| Formula | Space group | Method | Remark | Formation energy [eV/atom] |
|---|---|---|---|---|
| V2WMo2 | R-3m | DFT-HSE06 | doubtful: it includes the strain energy of another functional's geometry | -0.13 |
| Sc2AgSn | #225 | DFT (LDA) | - | -0.56 |
| LaZnAs | #194 | optPBE-vdW | - | -0.83 |
| AgH4MoNSe4 | #82 | rVV10 | - | -0.29 |
| CdSn4S5 | #166 | DFT-r2SCAN | - | -0.47 |
| B8As7P | #156 | DFT-PBEsol | - | -0.07 |
| BeZn3S4 | #38 | r2SCAN+D3(BJ) | doubtful: it includes the strain energy of another functional's geometry | -1.06 |
| CuGaSn | #216 | MS-B86bl | - | -0.07 |
| CaZrSiGeO7 | P1 | MACE-MPA-0 (machine-learned potential) | - | -2.92 |
| Lu2SiSe | P4/mmm | PET-OMat-S (machine-learned potential) | - | -1.21 |
| Al3Ga5Si4O20 | P1 | mBEEF | doubtful: it includes the strain energy of another functional's geometry | -2.75 |
| CsH2I | Pmmn | DFT-PBEsol | - | -0.84 |
| Y4AgAl3 | #47 | DFT-PBEsol | - | -0.41 |
| Ga3Al2P3Sb2 | Imm2 | PET-OMat-S (machine-learned potential) | - | -0.32 |
| HfZrIn | #194 | DFT (LDA) | - | -0.27 |
| Pd2InAl | P4/mmm | LAK | - | -0.64 |